Simulation summary

monoclinic C6H8N2S2 (P2_1/c, No. 14) (4.5 GPa) was studied in HISS+SOC, where its theoretical band gap Eg equals 2.09 eV.
Within DD-RSH-CAM, triclinic C8H16N2O8S2 (P-1, No. 2) is found to have a theoretical band gap Eg of 7.01 eV.